First-principles data

NMe3 adsorbed on W(110), with half a layer of O in threefold hollows (2×1), coverage 0.88 per nm², intact / r2SCAN+rVV10 / shortest bond from adsorbate N to surface W: 2.64 Å / largest change in C-N bond length on adsorption: 0.028 Å